Ru-substituting Mg at the [001] symmetric tilt Σ5 (310) grain boundary in CsCl-type RuAl, substituting for Ru 0.6 Å from the boundary plane, one solute atom per 0.84 nm² by r²SCAN (remark: not checked against measurements) -> solute binding energy relative to a substitutional site in bulk RuAl, negative if bound -0.14 eV